Computed values

[HSE] Ruddlesden-Popper TiSr₂O₄(100) surface, t_film = 7.7 Å: surface energy γ = 1.0 J/m^2
[r²SCAN] SnPdAu₂(100) surface in I-4m2, #119, t_film = 6.1 Å: surface energy γ = 0.9 J/m^2
[GGA-PBEsol] ordered In₀.₂Ga₀.₂Al₀.₆Sb(11-20) surface in R3m, #160, t_film = 8.8 Å: surface energy γ = 0.5 J/m^2
[PET-OMat-S (machine-learned potential)] NiPtFe₂(10-10) surface in R-3m, #166, t_film = 4.5 Å: surface energy γ = 1.9 J/m^2
[SevenNet-0 (machine-learned potential)] Tl₂PdF₆(110) surface in Fm-3m, #225, t_film = 6.0 Å: surface energy γ = 0.1 J/m^2
[DFT-LDA] Ca2CdBi2 in Cmc21, (100) surface, 9.5 Å film (remark: doubtful: it includes the strain energy of another functional's geometry): surface energy γ = 0.8 J/m^2
[r²SCAN] Cu₄PdY₅(101) surface in P4/mmm, #123, t_film = 10.1 Å: surface energy γ = 1.4 J/m^2
[GGA-PBEsol] Ga₃Co₆Fe(010) surface in P2₁/m, #11, t_film = 6.0 Å: surface energy γ = 2.0 J/m^2